Simulation summary

(001)-oriented HgAu2GeTe2Se2 surface (space group C2) by r2SCAN+rVV10 (remark: about 0.3 eV more on a face of like energy) → semilocal electron affinity 4.20 eV, semilocal ionisation energy 5.33 eV
yttrium aluminum oxide (Y3AlO6) (space group Cmc21), (110) surface by r2SCAN+rVV10 → semilocal electron affinity 0.43 eV, semilocal ionisation energy 5.48 eV
(100)-oriented K2CdSiS4 surface (space group C2) by r2SCAN+rVV10 (remark: the crystal distorts in a learned potential) → semilocal electron affinity 2.98 eV, semilocal ionisation energy 6.22 eV
ZnFeCrO4 (space group Imma), (110) surface by r2SCAN+rVV10 → semilocal electron affinity 4.27 eV, semilocal ionisation energy 4.90 eV